{"formula": "4H-silicon carbide", "case": "B at the C position neighboring a Si-on-C antisite, 4H polytype, charge 0, spin 1/2, on the quasi-cubic site of C and the quasi-cubic site of C, about C1 symmetry, nucleus: Si with 4 Si at 2.16 to 2.20 Å, part of the defect, 2.95 Å from the atom with the most spin", "xc": "DD-PBE0 on HSE06 geometries", "remark": "the isotropic part lacks core polarization", "²⁹Si a_iso [MHz]": -38.5, "silicon-29 dipolar hyperfine coupling constant (A∥ − A_iso)/2 [MHz]": -29.6}
{"formula": "amorphous indium zinc oxide with an atomic In:Zn ratio of 1:5", "case": "O atom (neighbours Zn at 1.95 Å (which has 4 O), Zn at 1.98 Å (4 O), In at 2.13 Å (5 O), In at 2.28 Å (5 O); 2.48 Å from the defect) at an O vacancy (charge 0; the missing O was bonded to 2 In and 2 Zn; nearest metals Zn at 1.7 Å, In at 1.9 Å, In at 2.3 Å, Zn at 2.3 Å and Zn at 2.9 Å), broadened by 1 eV, energy scale aligned to the experimental peak of ZnO", "xc": "r²SCAN with half a core hole", "remark": "not checked against measurements; a learned potential made the glass; it may ionize in a larger cell", "O K-edge XAS peak cross-section (1st of 3 peaks) [Mb]": 1.05, "peak absorption cross section at the oxygen K edge (2nd peak out of 3) [Mb]": 0.76, "O K-edge XANES peak cross-section (peak 3 of 3) [Mb]": 0.55}
{"formula": "interstitial O2 molecule in a-InZnO with In:Zn = 1:1", "case": "at a site beside a void where it rests at charge 0 as a triplet O2 molecule, with O bonded to Zn at 2.30 Å, In at 2.46 Å, and O bonded to Zn at 2.47 Å, Fermi level at the conduction band minimum, against O2 gas", "xc": "r2SCAN", "remark": "a learned potential made the glass; not checked against measurements, and a related check on crystals missed; without dispersion; one site in one model; includes a lasting rearrangement of the glass", "formation energy of the defect in the -2 charge state [eV]": 0.48}
{"formula": "gas-phase ligand exchange Cu(dmap)2 + Al(CH3)3 → Cu(dmap)(CH3) + Al(dmap)(CH3)2", "case": "dmap: 1-dimethylamino-2-propoxide", "xc": "PW6B95-D3(BJ)//ωB97X-D3(BJ)", "remark": "not checked against measurements", "enthalpy of reaction at 298 K [kJ/mol]": -70.0}
{"formula": "CHCH2NH2 adsorbed on the Co/Si termination of CoSi2(110)", "xc": "rev-vdW-DF2", "shortest C–Si bond length between adsorbate and surface [angstrom]": 1.92, "shortest N–Co bond length between adsorbate and surface [angstrom]": 2.08, "C-H bond length of the adsorbed species [angstrom]": 1.10, "C–C bond distance in the adsorbate [angstrom]": 1.52, "C-N bond length of the adsorbed species [angstrom]": 1.51, "N-H bond length of the adsorbed species [angstrom]": 1.03}
{"formula": "reaction C2H2* → 2 CH* on Al-terminated θ-CuAl2(001) precovered with 5.5 N per nm²", "case": "lateral cell area: 1.46 nm²", "xc": "harmonic transition-state theory on RPBE//rev-vdW-DF2", "remark": "the surface itself rearranges; the barrier may be too high, as the path starts above the reactants' lowest state; the layer rearranges into a higher form than its reference, and a lower one may exist", "log10 of the reverse rate constant in s⁻¹ at 300 °C, per site at unit coverages": -2.9}
{"formula": "zircon-type ZrSiO4", "case": "migration of the Al interstitial, path: the lowest for long-range travel along one line, charge +3", "xc": "HSE06", "remark": "not checked against measurements", "migration energy [eV]": 0.51, "activation volume for migration (positive when the barrier increases with pressure) [Å^3]": 2.6, "dE_m/dε for in-plane biaxial strain, (001) plane (ε > 0 in tension) [meV/%]": -80, "strain sensitivity of the diffusion (migration) barrier, ∂E_m/∂ε, uniaxial stress along [100], tension positive [meV/%]": -38}
{"formula": "zircon-type hafnium silicate", "case": "F at the O position neighboring a Si-on-Hf antisite, charge 0, spin 1/2, about C1 symmetry, nucleus: Si with 3 O at 1.70 to 1.75 Å, part of the defect and with the most spin", "xc": "HSE06", "N↑ − N↓ in the atom's Voronoi cell [electrons]": 0.624, "local s-channel spin population (PAW-sphere projection) [electrons]": 0.248, "N_p↑ − N_p↓ in the atom's PAW sphere [electrons]": 0.159, "d-orbital spin population in the atom's PAW sphere [electrons]": 0.005}
{"formula": "S-substituted AlN (P63mc, N-site dopant fraction 1.39%, dopant density 6.7×10²⁰ cm⁻³)", "case": "periodic array of neutral dopants, undoped r2SCAN lattice, site symmetry m, no SOC", "xc": "r2SCAN", "remark": "not checked against measurements; one dopant per cell can't show mixed charge states", "number of free carriers each dopant contributes to the host bands": 0.00}
{"formula": "amorphous indium gallium zinc oxide with an atomic ratio of In:Ga:Zn = 1:2:1", "case": "Ga atom (neighbours O at 1.84, 1.89 and 2.14 Å; H at 1.99 Å; nearest metal Zn at 2.73 Å; 1.87 Å from the defect) with the most spin in its sphere at an O vacancy holding one H (charge 0; as H on metal; the missing O was bonded to 2 Ga and 1 Zn; nearest metals Ga at 1.7 Å, Ga at 1.9 Å, Zn at 2.6 Å, Ga at 3.0 Å and Ga at 3.2 Å)", "xc": "r2SCAN", "remark": "a learned potential made the glass; it may ionize in a larger cell; this form is never the stable one in HSE06", "l = 0 component of the spin population in the atom's PAW augmentation sphere [electrons]": 0.175, "n_p↑ − n_p↓ within the atomic PAW sphere [electrons]": 0.104, "d-orbital spin population in the atom's PAW sphere [electrons]": 0.001}
{"formula": "TaI5 adsorbed on Al-terminated Al3Ta(110) precovered with 5.0 C2H5 per nm²", "case": "1.4 nm² cell", "xc": "optB88-vdW//rev-vdW-DF2", "remark": "the same calculation in rev-vdW-DF2 missed its lab check on clean surfaces; an adsorbed state may be short-lived; it binds differently on the clean surface", "E_ads − E_ads(clean surface), positive if weaker [eV]": 1.77}
{"formula": "reaction TiCpCl2* → TiCpCl* + Cl* on Si-terminated TiSi(210) (axes b < c < a)", "xc": "RPBE//rev-vdW-DF2", "remark": "this method puts whole depositions too far uphill", "ΔE of reaction with adsorbates at infinite separation [eV]": 0.08}